1. Ni3Pt2Te(001) slab (space group P4/nmm): r2SCAN work function 4.42 eV
2. Zr2NbSi2(111) slab (space group P4/mbm): r2SCAN work function 4.11 eV
3. Rb2Na(20-21) slab (space group P63/mmc): r²SCAN+rVV10 work function 2.24 eV
4. Sb8Te(01-12) slab (space group P-3m1): r²SCAN+D4 work function 4.37 eV